When a surface Mo atom (bonded to 10 Mo, and to O of the adsorbate; 0.2 Å above the adsorbate-free surface's top heavy atom) beside intact adsorbed Hf(MeCp)2Me(OMe) on pristine molybdenum (110) substrate (0.65 nm⁻² coverage) is calculated with PBEsol ΔSCF on r2SCAN+rVV10 geometries (remark: its lab check passed, but had no case like this; partly dissociated, with a bond stretched by over 18%; at best metastable, as a reacted form is lower), the E_B(Mo 3d5/2) (E_F = 0, calibrated to one experimental line) is 227.99 eV and the molybdenum 3d5/2 core-electron binding energy shift (ΔCEBE) from the same level in the substrate is 0.10 eV. When an O atom (bonded to 2 In, 1 Ga and 1 Zn at 1.83 to 2.20 Å) in In-Ga-Zn oxide (amorphous, 3:2:1 metal atomic ratio) (non-defective cell, melt-quench realization 4) is calculated with LAK on r2SCAN geometries (remark: such values missed their lab check; a learned potential made the glass), the nuclear quadrupole coupling constant C_Q of ¹⁷O is -2.61 MHz.